Calculated properties

HSE06 predicts that the (1 0 1) surface of tetragonal Hf1 Si1 Ti1 (P4/nmm, #129) (9.9 Å thin film) has a work function of 3.09 eV.
LDA predicts that the (100) surface of Sr2In3Bi2 (C2/m) (16.8 Å film) has a work function of 3.40 eV.
PBEsol gives the (100) surface of BaAg2InSe4 (I-42m) (7.2 Å film) a work function of 5.70 eV.
HSE06 predicts that a neutral S vacancy (site 2 of 7) in a sheet of Hf4S7Se (36-atom cell) has a work function of 4.76 eV.
PBEsol gives the (1 0 1) surface of tetragonal Ba1 Ir2 Sn2 (I4/mmm, #139) (4.2 Å thin film) a work function of 4.19 eV.
rMS-RPBEl predicts that the (0 0 1) surface of monoclinic In3 Pd2 Sr2 (C2/m, #12) (20.9 Å thin film) has a work function of 3.44 eV.
SOGGA predicts that a (10-10) film of La3 Ni1 Pt2 Sn3 (slab thickness of about 13 Å, indexed in the ordered cell, La atoms nearest the surface replaced with Lu) has a work function of 3.69 eV.
HSE06 gives the (1 0 0) surface of orthorhombic Ca2 Mg1 Ni2 (Immm, #71) (8.3 Å thin film) a work function of 2.99 eV.
BEEF-vdW gives a neutral Hf-on-vanadium antisite in a sheet of Hf1 Se8 Ti1 V2 (calculated in a cell of 36 atoms) (remark: doubtful) a work function of 5.52 eV.
r²SCAN+SOC gives the (1 1 0) surface of MnP-type palladium monosilicide (7.3 Å thin film) a work function of 4.67 eV.
HLE17 predicts that the (1 0 0) surface of tetragonal tantalum phosphide (I4₁md, #109) (9.9 Å thin film) has a work function of 5.49 eV.
BEEF-vdW predicts that the (1 0 0) surface of orthorhombic N1 Y3 Zn1 (Cmcm, #63) (7.0 Å thin film) has a work function of 2.81 eV.
PBEsol gives the (1 1 0) surface of tetragonal Fe2 Mo1 Pt3 (P4/mmm, #123) (3.8 Å thin film) a work function of 5.05 eV.
r²SCAN predicts that the (0 0 1) surface of orthorhombic Co1 Ni1 Si1 (Pnma, #62) (10.5 Å thin film) has a work function of 4.69 eV.
r²SCAN gives the (1 1 0) surface of monoclinic Ag1 Ca1 Sr1 (C2/m, #12) (12.1 Å thin film) a work function of 2.50 eV.
mBEEF predicts that the (1 0 0) surface of monoclinic Pd8 Pt1 Zn2 (C2/m, #12) (6.7 Å thin film) has a work function of 4.61 eV.
r²SCAN gives the (11-20) surface of V3CoNi2Si3 (P3m1) (7.4 Å film) a work function of 4.18 eV.
PBEsol predicts that the (1 0 1) surface of tetragonal As2 Nb5 Si1 (I4/mcm, #140) (11.4 Å thin film) has a work function of 4.03 eV.
WC predicts that a (001) film of Ge1 Hf1 (approx. thickness 10 Å, Pb instead of the outermost Ge) has a work function of 4.02 eV.
mBEEF predicts that the (100) surface of TiPtPdAu (I-4m2) (7.9 Å film) has a work function of 4.78 eV.
PBEsol predicts that the (1 1 1) surface of cubic N1 Ni8 (Fm3̄m, #225) (8.2 Å thin film) has a work function of 5.35 eV.
optPBE-vdW gives the (100) surface of Pu2Ni2Sn (P4/mbm) (7.0 Å film) (remark: not the ground state) a work function of 3.20 eV.
HSE06 gives the (0 0 1) surface of tetragonal Au8 Sn1 (I4/mmm, #139) (6.1 Å thin film) a work function of 4.74 eV.
r²SCAN predicts that the (11-20) surface of Li2NbVSe4 (P-6m2) (6.8 Å film) has a work function of 4.45 eV.
vdW-DF gives the (010) surface of Y2IrNi (P21/m) (6.1 Å film) a work function of 2.82 eV.
LDA gives the (1 0 0) surface of tetragonal As1 Cu2 Sb1 Sr1 (P4/nmm, #129) (8.8 Å thin film) a work function of 4.30 eV.
PBEsol predicts that the (1 0 0) surface of tetragonal Co2 Dy1 Si2 (I4/mmm, #139) (3.8 Å thin film) has a work function of 4.21 eV.
r²SCAN gives the (112̄0) surface of rhombohedral C4 Nb1 Ta2 V1 (R3m, #160) (6.2 Å thin film) a work function of 4.10 eV.
r²SCAN+SOC gives the (1 0 0) surface of tetragonal Ca1 Si4 Sr1 (I4̄m2, #119) (4.3 Å thin film) a work function of 3.19 eV.
HISS gives the (100) surface of CoPtNi2 (I-4m2) (7.2 Å film) (remark: doubtful: the cells may be in different spin or electronic states, so their differences needn't come from the stated change) a work function of 4.16 eV.
PBEsol gives the (001) surface of Ca4IrZn (C2/c) (8.2 Å film) a work function of 2.90 eV.
PBEsol gives the (101̄1) surface of rhombohedral Al1 Co2 Cu2 (R3̄m, #166) (8.8 Å thin film) a work function of 4.39 eV.